Relaxed structures from a DFT study of interstitial F at the perfect screw dislocation in SiC (F-43m)

They can include metastable forms and reference structures, such as a clean host or a free molecule. Learned potentials proposed many of the starting structures, and made any amorphous part.

The defect in the dipole's cell (C288FSi288, charge +1), relaxed in r2SCAN:
577
Lattice="16.3671 -15.1168 1.5399 15.8743 15.1168 -1.5401 0 0 12.3218" pbc="T T T"
Si 23.153 7.872 -0.75
C 10.641 7.186 -0.564
C 21.359 7.277 -0.594
Si 10.642 5.303 -0.515
Si 12.422 7.828 -0.46
Si 19.55 10.427 -0.461
C 14.233 4.708 -0.379
C 19.577 4.764 -0.438
Si 16.006 5.359 -0.375
C 15.998 7.246 -0.409
Si 17.776 7.894 -0.439
C 12.42 9.714 -0.432
C 17.769 9.781 -0.398
Si 14.194 10.365 -0.363
Si 14.259 2.822 -0.27
C 14.175 12.251 -0.252
Si 15.938 12.91 -0.222
Si 31.35 0.307 0.016
Si 23.098 0.411 0.002
C 15.883 14.796 -0.028
C 10.923 -0.393 0.05
Si 4.423 0.369 0.068
C 19.768 -2.812 0.317
Si 10.877 -2.281 0.297
C 4.374 2.249 0.298
Si 27.693 2.784 0.323
Si 21.539 -2.165 0.377
C 25.908 2.116 0.414
C 9.128 -2.991 0.524
Si 6.147 2.867 0.505
Si 9.095 -4.818 0.6
C 6.142 4.754 0.585
C 23.402 -5.35 0.674
Si 24.063 5.35 0.691
C 24.064 7.233 0.736
C 7.284 -5.363 0.839
Si 7.937 5.336 0.819
C 7.942 7.226 0.776
Si 25.192 -4.76 0.917
C 22.259 4.783 0.914
Si 9.738 7.821 0.933
C 25.18 -2.842 0.996
Si 22.252 2.926 0.991
Si 20.46 7.912 0.985
C 20.459 9.799 1.033
Si 5.422 -2.136 1.144
C 8.271 -0.463 1.122
C 9.804 2.143 1.077
C 11.551 4.683 1.07
Si 13.329 5.327 1.136
Si 18.678 5.39 1.11
C 13.321 7.213 1.098
C 18.677 7.274 1.084
Si 15.098 7.861 1.133
Si 11.52 10.337 1.095
C 3.65 -2.799 1.2
Si 26.967 -2.26 1.215
C 20.489 2.252 1.213
Si 11.574 2.795 1.181
C 16.905 4.739 1.174
C 15.089 9.748 1.169
Si 16.864 10.399 1.169
C 15.16 2.195 1.309
Si 16.922 2.853 1.283
C 16.837 12.284 1.284
C 26.878 -0.38 1.454
C 18.751 -0.292 1.543
Si 1.755 0.34 1.549
Si 9.947 0.265 1.464
Si 15.22 0.308 1.515
Si 28.674 0.279 1.542
Si 20.482 0.364 1.459
C 13.471 -0.351 1.561
C 5.318 -0.256 1.577
C 15.412 -12.922 1.747
Si 17.179 -12.266 1.771
C 17.082 -2.834 1.772
Si 13.517 -2.236 1.75
Si 18.845 -2.178 1.789
C 28.606 2.161 1.806
Si 3.476 2.875 1.841
C 17.155 -10.379 1.878
Si 13.577 -9.793 1.915
Si 18.931 -9.734 1.942
Si 15.346 -7.258 1.92
C 15.335 -5.371 1.884
Si 17.109 -4.722 1.885
C 11.755 -2.889 1.854
C 11.793 -10.442 1.979
C 13.566 -7.906 1.954
C 18.925 -7.846 1.969
C 20.706 -5.318 2.02
Si 11.764 -4.773 1.958
Si 8.181 -2.249 2.01
Si 9.985 -7.285 2.12
Si 20.708 -7.211 2.067
C 9.985 -5.408 2.121
Si 22.497 -4.702 2.15
C 22.508 -2.795 2.053
Si 6.998 0.444 2.107
C 7.053 2.308 2.099
Si 24.985 2.811 2.09
C 24.981 4.698 2.157
Si 23.155 7.883 2.33
Si 6.377 -4.694 2.443
C 8.858 4.697 2.433
C 26.108 -5.416 2.474
C 6.386 -2.794 2.538
Si 23.125 0.449 2.454
C 23.176 2.314 2.485
Si 8.858 2.803 2.497
Si 21.357 5.402 2.495
C 10.636 7.204 2.52
C 21.361 7.28 2.489
Si 24.311 -2.269 2.564
C 19.579 4.766 2.641
Si 10.644 5.314 2.567
Si 12.42 7.835 2.621
Si 17.775 7.892 2.642
Si 19.548 10.421 2.62
C 27.879 -2.893 2.74
Si 19.584 2.885 2.746
C 14.23 4.703 2.702
Si 16.004 5.356 2.706
C 15.998 7.242 2.672
C 12.412 9.723 2.651
C 17.768 9.777 2.682
Si 14.189 10.369 2.719
Si 2.729 -2.175 2.807
Si 29.644 -2.238 2.844
C 12.48 2.16 2.785
C 17.825 2.228 2.842
Si 14.251 2.816 2.812
C 14.164 12.256 2.831
Si 15.931 12.912 2.861
C 29.599 -0.351 3.034
C 21.449 -0.251 3.032
Si 12.533 0.279 3.049
Si 17.864 0.342 3.044
C 10.732 -0.376 3.136
C 2.631 -0.292 3.057
C 16.125 -0.321 3.083
Si 26.094 0.266 3.102
Si 31.352 0.308 3.08
Si 4.366 0.36 3.141
C 15.867 14.798 3.058
C 18.077 -12.891 3.29
Si 14.507 -12.299 3.32
C 14.42 -2.866 3.306
Si 16.18 -2.207 3.276
C 14.479 -10.412 3.43
Si 16.256 -9.761 3.427
Si 14.439 -4.751 3.416
C 19.771 -2.799 3.394
Si 10.834 -2.252 3.378
Si 21.542 -2.142 3.448
C 24.422 -0.479 3.393
C 4.372 2.25 3.38
Si 27.706 2.799 3.408
C 19.828 -10.357 3.49
C 16.245 -7.873 3.461
Si 12.671 -7.283 3.512
Si 18.025 -7.227 3.492
C 12.666 -5.4 3.484
C 18.016 -5.337 3.451
Si 19.796 -4.695 3.514
C 25.931 2.143 3.506
Si 10.897 -9.804 3.565
Si 21.607 -9.728 3.63
C 10.89 -7.924 3.614
C 21.607 -7.846 3.64
C 9.046 -2.82 3.6
Si 6.136 2.923 3.596
Si 9.065 -4.742 3.678
C 6.138 4.784 3.673
Si 23.399 -7.251 3.8
C 23.404 -5.364 3.753
Si 24.059 5.348 3.766
C 24.063 7.231 3.812
C 7.28 -5.345 3.921
Si 7.94 5.344 3.901
C 7.942 7.233 3.859
Si 25.216 -4.826 3.991
C 22.26 4.767 3.998
Si 9.736 7.828 4.031
C 25.249 -2.997 4.061
Si 22.253 2.898 4.053
Si 20.457 7.906 4.067
C 20.453 9.79 4.116
Si 5.424 -2.158 4.222
C 9.785 2.117 4.18
C 11.545 4.674 4.151
Si 13.326 5.323 4.216
Si 18.678 5.387 4.19
C 13.319 7.211 4.176
C 18.676 7.27 4.164
Si 15.098 7.861 4.212
C 15.09 9.748 4.247
Si 11.516 10.339 4.188
Si 16.866 10.4 4.248
C 3.65 -2.81 4.28
Si 27.001 -2.287 4.292
C 20.487 2.26 4.288
Si 11.564 2.78 4.268
C 16.906 4.737 4.255
C 15.162 2.194 4.386
Si 16.923 2.853 4.361
C 16.84 12.287 4.361
C 27.046 -0.395 4.533
Si 20.51 0.383 4.51
C 13.473 -0.354 4.609
C 5.26 -0.291 4.633
C 18.775 -0.287 4.617
Si 1.751 0.339 4.641
Si 15.22 0.307 4.578
Si 28.745 0.278 4.626
Si 6.98 0.417 4.624
Si 9.901 0.241 4.722
C 15.412 -12.923 4.824
Si 17.179 -12.267 4.85
Si 13.514 -2.239 4.819
C 11.751 -2.895 4.911
C 17.088 -2.83 4.855
Si 18.852 -2.174 4.869
C 28.621 2.162 4.886
Si 3.475 2.875 4.925
C 17.155 -10.381 4.958
Si 13.581 -9.788 4.997
Si 18.931 -9.736 5.022
C 13.569 -7.902 5.037
C 18.923 -7.849 5.049
Si 15.348 -7.255 5.002
C 15.338 -5.368 4.967
Si 11.763 -4.777 5.026
Si 17.113 -4.719 4.966
C 24.376 -0.477 5.012
C 11.8 -10.432 5.062
Si 20.705 -7.217 5.146
C 20.699 -5.328 5.098
C 22.485 -2.823 5.114
Si 9.984 -7.286 5.181
C 9.983 -5.409 5.17
Si 22.486 -4.717 5.223
C 7.042 2.24 5.157
Si 24.979 2.807 5.152
C 24.969 4.693 5.235
Si 8.175 -2.301 5.268
Si 23.153 7.871 5.411
Si 6.367 -4.709 5.532
Si 24.29 -2.306 5.464
C 8.849 4.69 5.511
C 26.102 -5.406 5.584
C 6.367 -2.822 5.641
C 8.264 -0.471 5.608
C 23.158 2.253 5.554
Si 8.838 2.796 5.575
Si 10.641 5.304 5.646
Si 21.357 5.396 5.571
C 10.64 7.189 5.597
C 21.36 7.272 5.57
C 19.578 4.763 5.722
Si 12.421 7.83 5.701
Si 17.777 7.894 5.722
C 12.418 9.716 5.729
Si 19.55 10.426 5.7
C 27.867 -2.893 5.845
Si 23.037 0.444 5.775
Si 19.582 2.885 5.825
C 14.234 4.708 5.782
Si 16.007 5.359 5.786
C 15.999 7.245 5.752
C 17.77 9.78 5.763
Si 14.193 10.365 5.798
Si 2.734 -2.17 5.886
Si 29.635 -2.24 5.937
C 12.498 2.164 5.866
C 17.825 2.227 5.923
Si 14.259 2.823 5.892
C 14.172 12.251 5.909
Si 15.937 12.91 5.939
Si 26.036 0.252 6.008
C 29.588 -0.354 6.149
C 2.661 -0.286 6.141
C 21.399 -0.271 6.125
Si 12.616 0.279 6.127
Si 17.869 0.342 6.121
C 15.88 14.796 6.133
C 10.923 -0.393 6.212
C 16.117 -0.319 6.162
Si 31.342 0.307 6.18
Si 4.423 0.369 6.229
C 18.074 -12.891 6.372
Si 14.513 -12.295 6.401
C 14.412 -2.86 6.386
Si 16.177 -2.206 6.356
C 14.482 -10.41 6.511
Si 16.258 -9.76 6.508
C 16.247 -7.873 6.542
C 18.017 -5.339 6.533
Si 14.435 -4.748 6.497
C 19.776 -2.805 6.478
Si 10.877 -2.281 6.459
Si 21.549 -2.166 6.535
C 4.374 2.249 6.46
Si 27.691 2.784 6.48
C 19.828 -10.356 6.571
Si 10.89 -9.801 6.644
Si 12.667 -7.28 6.593
Si 18.025 -7.228 6.572
C 12.658 -5.394 6.565
Si 19.796 -4.699 6.595
C 25.899 2.121 6.562
Si 21.607 -9.72 6.721
C 10.881 -7.913 6.694
C 21.608 -7.836 6.725
C 9.128 -2.991 6.685
Si 6.147 2.868 6.666
C 6.143 4.755 6.746
C 23.398 -5.342 6.834
Si 9.095 -4.818 6.761
Si 24.064 5.343 6.85
Si 23.401 -7.24 6.884
C 7.942 7.229 6.936
C 24.064 7.227 6.896
C 7.284 -5.364 7.001
Si 7.937 5.338 6.98
Si 25.183 -4.741 7.073
C 22.264 4.763 7.075
Si 9.736 7.828 7.092
Si 20.461 7.908 7.146
C 25.155 -2.803 7.153
C 9.804 2.144 7.238
Si 22.239 2.904 7.154
C 11.551 4.684 7.231
C 18.678 7.272 7.245
C 20.46 9.797 7.194
Si 5.423 -2.137 7.305
C 8.271 -0.463 7.284
Si 11.574 2.795 7.341
C 16.907 4.738 7.335
Si 13.329 5.327 7.297
Si 18.68 5.388 7.272
C 13.321 7.214 7.258
Si 15.099 7.861 7.293
C 15.089 9.748 7.329
Si 11.518 10.344 7.254
Si 16.865 10.398 7.33
C 3.65 -2.799 7.362
Si 26.951 -2.248 7.376
F 23.696 0.027 7.389
C 20.483 2.257 7.375
Si 16.924 2.852 7.444
C 16.837 12.284 7.443
C 15.163 2.194 7.469
C 26.833 -0.37 7.619
Si 9.947 0.265 7.625
Si 20.499 0.384 7.618
C 13.474 -0.351 7.721
C 5.318 -0.257 7.737
C 18.772 -0.29 7.704
Si 1.753 0.339 7.71
Si 15.223 0.308 7.676
Si 28.652 0.281 7.707
C 15.41 -12.923 7.908
Si 17.178 -12.267 7.932
C 17.087 -2.831 7.933
Si 13.518 -2.236 7.911
C 17.154 -10.38 8.039
C 15.337 -5.37 8.045
Si 17.111 -4.72 8.046
C 11.755 -2.889 8.014
Si 18.852 -2.177 7.952
C 28.598 2.162 7.967
Si 3.475 2.875 8.002
C 11.791 -10.442 8.138
Si 13.577 -9.793 8.075
Si 18.931 -9.734 8.103
C 13.566 -7.906 8.115
C 18.925 -7.846 8.13
Si 15.346 -7.257 8.081
Si 11.764 -4.773 8.119
Si 20.708 -7.21 8.229
C 20.705 -5.316 8.183
C 22.501 -2.788 8.226
Si 8.181 -2.25 8.171
Si 9.985 -7.287 8.28
C 9.985 -5.409 8.281
Si 22.496 -4.7 8.315
Si 6.998 0.444 8.268
C 7.053 2.308 8.259
Si 24.989 2.802 8.253
C 24.977 4.688 8.318
Si 23.156 7.878 8.491
C 26.104 -5.405 8.63
Si 6.377 -4.696 8.604
C 8.858 4.697 8.593
C 21.363 7.273 8.649
C 6.386 -2.795 8.7
C 23.162 2.284 8.653
Si 8.858 2.804 8.658
Si 10.644 5.315 8.726
Si 21.359 5.393 8.657
C 10.636 7.206 8.677
Si 24.297 -2.267 8.767
C 19.58 4.763 8.804
C 15.998 7.242 8.832
Si 12.419 7.836 8.78
Si 17.775 7.891 8.802
C 12.412 9.724 8.808
C 17.768 9.777 8.843
Si 19.548 10.421 8.78
C 27.872 -2.885 8.899
C 12.48 2.16 8.945
Si 19.583 2.884 8.916
C 14.23 4.703 8.862
Si 16.004 5.356 8.866
Si 14.189 10.369 8.878
Si 2.729 -2.175 8.967
Si 29.64 -2.236 9.003
Si 23.071 0.495 9.003
C 17.826 2.227 9.005
Si 14.252 2.815 8.973
C 14.165 12.257 8.988
Si 15.932 12.912 9.02
C 2.631 -0.293 9.217
C 16.129 -0.321 9.242
C 21.425 -0.255 9.222
C 29.592 -0.35 9.194
Si 12.533 0.278 9.209
Si 17.872 0.342 9.207
Si 31.348 0.308 9.24
C 15.869 14.798 9.216
C 10.732 -0.377 9.297
Si 26.072 0.272 9.312
Si 4.366 0.359 9.302
Si 16.181 -2.207 9.437
C 18.076 -12.891 9.45
Si 14.503 -12.3 9.481
C 14.42 -2.866 9.467
Si 10.834 -2.252 9.538
C 4.371 2.25 9.54
C 14.476 -10.413 9.591
Si 16.255 -9.762 9.588
C 16.245 -7.874 9.622
C 12.666 -5.401 9.645
C 18.015 -5.338 9.613
Si 14.439 -4.751 9.577
C 19.77 -2.799 9.561
Si 21.541 -2.157 9.637
Si 27.703 2.799 9.573
C 19.827 -10.358 9.65
Si 10.896 -9.808 9.726
Si 12.67 -7.285 9.673
Si 18.024 -7.228 9.653
Si 19.794 -4.696 9.678
C 25.926 2.147 9.676
Si 21.607 -9.728 9.791
C 10.888 -7.928 9.775
C 21.607 -7.845 9.801
Si 9.065 -4.744 9.839
C 9.046 -2.821 9.761
C 24.394 -0.451 9.766
Si 6.136 2.922 9.757
C 6.138 4.783 9.834
C 23.405 -5.363 9.915
Si 24.061 5.343 9.932
Si 23.399 -7.251 9.962
C 7.943 7.231 10.02
C 24.063 7.227 9.973
C 7.28 -5.348 10.081
Si 7.94 5.343 10.062
Si 25.218 -4.825 10.154
C 25.251 -2.992 10.239
C 22.262 4.761 10.165
Si 9.738 7.824 10.191
Si 20.457 7.906 10.226
C 9.785 2.116 10.34
Si 22.244 2.895 10.262
C 11.545 4.674 10.31
C 13.319 7.212 10.336
C 18.675 7.27 10.325
C 20.453 9.79 10.275
Si 11.519 10.336 10.347
C 3.65 -2.81 10.44
Si 5.424 -2.158 10.383
Si 11.564 2.78 10.428
C 16.905 4.737 10.415
Si 13.326 5.323 10.376
Si 18.678 5.387 10.353
Si 15.098 7.861 10.372
C 15.09 9.748 10.407
Si 16.866 10.4 10.409
Si 27.005 -2.282 10.459
C 15.161 2.194 10.547
C 20.482 2.253 10.461
Si 16.923 2.852 10.524
C 16.84 12.287 10.521
C 27.05 -0.392 10.711
Si 15.219 0.307 10.737
Si 20.511 0.373 10.72
C 13.472 -0.354 10.768
C 5.26 -0.292 10.794
C 18.768 -0.287 10.784
Si 1.752 0.34 10.8
Si 28.746 0.28 10.79
Si 6.98 0.417 10.784
Si 9.901 0.24 10.883
C 15.41 -12.923 10.985
Si 17.178 -12.268 11.01
C 17.084 -2.831 11.017
Si 13.513 -2.24 10.979
Si 18.847 -2.174 11.036
C 28.621 2.163 11.048
C 17.154 -10.381 11.119
C 15.336 -5.369 11.128
Si 17.111 -4.72 11.128
C 11.751 -2.896 11.071
Si 3.475 2.875 11.085
C 11.798 -10.433 11.225
Si 13.58 -9.788 11.159
Si 18.93 -9.737 11.183
C 13.568 -7.903 11.198
C 18.923 -7.85 11.21
Si 15.347 -7.256 11.163
Si 11.762 -4.778 11.187
Si 9.983 -7.289 11.343
Si 20.705 -7.219 11.307
C 9.982 -5.41 11.33
C 20.7 -5.33 11.26
C 22.491 -2.827 11.284
C 7.042 2.239 11.318
Si 24.965 2.801 11.34
Si 22.488 -4.72 11.387
Si 8.175 -2.301 11.428
C 24.411 -0.493 11.384
C 24.969 4.691 11.402
C 26.106 -5.412 11.744
Si 6.367 -4.709 11.692
Si 24.304 -2.325 11.674
C 23.162 2.229 11.743
Si 8.838 2.795 11.736
C 8.849 4.689 11.672
Si 21.353 5.403 11.735
C 6.367 -2.822 11.801
C 8.264 -0.472 11.769
C 27.876 -2.897 12.004
Si 2.734 -2.169 12.046
C 12.497 2.164 12.026
Si 19.581 2.883 11.995
Si 29.642 -2.24 12.096
C 17.822 2.227 12.086
Si 26.044 0.24 12.211
C 29.601 -0.354 12.305
C 2.661 -0.286 12.301
C 16.109 -0.32 12.322
C 21.376 -0.295 12.291
Si 12.616 0.279 12.287
Si 17.86 0.341 12.283
C 18.074 -12.891 12.532
C 14.409 -2.861 12.547
Si 16.172 -2.206 12.517
Si 14.513 -12.294 12.563
C 14.482 -10.41 12.672
C 19.828 -10.356 12.732
Si 16.258 -9.761 12.669
C 16.246 -7.874 12.702
Si 18.024 -7.229 12.733
C 12.657 -5.395 12.726
C 18.014 -5.342 12.694
Si 14.433 -4.749 12.658
Si 10.889 -9.803 12.808
Si 12.666 -7.281 12.754
Si 19.793 -4.702 12.757
Si 21.607 -9.722 12.882
C 10.88 -7.914 12.856
C 21.608 -7.839 12.886
Si 23.402 -7.244 13.045
